{"compound": "BiMg2VO6(301) surface", "space_group": "Pnma, orthorhombic", "system": "outermost layer half a layer of O, subsurface half a layer of O and Mg", "method": "r2SCAN", "surface formation energy [J m⁻²]": 0.77}